Task: estimate the r2SCAN on r2SCAN+rVV10 geometries result for a free-standing (112) film of 8 cation layers cut from tetragonal (P42/nmc) Hf0.5Zr0.5O2 (indexed on a 3.6 × 3.6 × 5.2 Å cell, Hf and Zr in alternate planes, with 5 H2O taken up on each face per 37 Å² cell) (remark: the same calculation in r2SCAN+rVV10 missed its lab check; it may have no barrier to the lower form; only metastable).
Answer: surface energy γ (mean of both faces, relative to the crystal and free H2O at 0 K) -0.8 J m⁻²

Task: estimate the LDA on r2SCAN+rVV10 geometries result for an antipolar Pbca HfO2 (001) slab in vacuum (6 cation layers) (hkl for a 10.0 × 5.2 × 5.0 Å cell, ε_biax = -3%, bare) (remark: not checked against measurements; it may have no barrier to the lower form; only metastable).
Answer: surface energy γ (mean of both faces, relative to the equally strained crystal) 2.1 J m⁻², energy above the unstrained bulk P21/c phase 623.9 meV per cation and magnitude of the vacuum-level offset between the two faces 0.00 eV